Q: What does PBEsol give for EuIn$_2$Si$_2$ (space group P4mm) (uniaxially strained by +2.4% along [001]) (remark: doubtful: the k-mesh, or the interpolation on it, may be too coarse)?
A: The density of states within about 0.2 eV of the Fermi level is 0.434 states/eV per atom and the spin polarisation near the Fermi level is 52.17 %.

Task: estimate the r²SCAN result for AuCuSn2 (space group Pmma) (+1.5% shear strain between [100] and [001]).
Answer: density of states within about 0.2 eV of the Fermi level 0.330 states/eV per atom

Task: estimate the LAK result for tantalum nitride (space group P6$_3$/mmc).
Answer: density of states within about 0.2 eV of the Fermi level 0.236 states/eV per atom

Q: What does SCAN give for copper(I) phosphide (space group P$\bar{3}$m1)?
A: The density of states within about 0.2 eV of the Fermi level is 0.236 states/eV per atom.

Task: estimate the revPBE result for Ag$_2$Al$_2$CuIr (space group P$\bar{4}$m2) (remark: doubtful).
Answer: density of states within about 0.2 eV of the Fermi level 0.358 states/eV per atom

Task: estimate the r2SCAN+rVV10 result for Mo$_6$W (space group Fmmm).
Answer: density of states within about 0.2 eV of the Fermi level 0.519 states/eV per atom

Q: What does LDA give for rock-salt tin antimonide (space group Fm$\bar{3}$m)?
A: The density of states within about 0.2 eV of the Fermi level is 0.449 states/eV per atom, the mean Fermi velocity is 13.52 10⁵ m/s, the Drude plasma energy (mean over directions) is 8.984 eV and the resistivity times mean free path, ρλ (mean over directions) is 8.740 10⁻¹⁶ Ω m².

Q: What does WC give for Fe$_2$NiPt (space group P2/m) (uniaxially strained by -1.5% along [010])?
A: The density of states within about 0.2 eV of the Fermi level is 0.859 states/eV per atom, the spin polarisation near the Fermi level is -58.20 % and the largest spin moment on one atom is 2.859 μB.